Me-amd/Ru(10-15) adlayer system, 1.35 nm² cell, Me-amd: N,N'-dimethylacetamidinate by rev-vdW-DF2 => work function at a coverage of 3.0 per nm² 2.77 eV, average Bader charge per adsorbate at a coverage of 3.0 nm⁻² -0.44 e, work function at a coverage of 3.7 per nm² 2.62 eV, average Bader charge per adsorbate at a coverage of 3.7 nm⁻² -0.46 e
Zr grown pseudomorphically on the clean TiN(100) surface, θ = 3 ML by r²SCAN+rVV10 => workfunction 4.06 eV, d_min between first-ML atoms and substrate N 2.22 Å, magnitude of the Hirshfeld spin moment per top-layer atom 0.44 μB, εd − EF (top layer) 1.57 eV
NH2 adsorbed on Pt(111), slab cell with a surface area of 1.29 nm² by rev-vdW-DF2 (remark: a forced packing, past saturation; the thin slab's top layer has slid) => work function at a coverage of 14.8 per nm² 2.36 eV, average Bader charge per adsorbate at a coverage of 14.8 nm⁻² -0.31 e
pseudomorphic Fe on bare TaC(100), 1 monolayer by r²SCAN+rVV10 => workfunction 3.67 eV, d_min between first-ML atoms and substrate C 1.88 Å, QTAIM (Bader) charge per atom of the first layer 0.17 e, magnitude of the Hirshfeld spin moment per top-layer atom 3.31 μB, εd − EF (top layer) -1.52 eV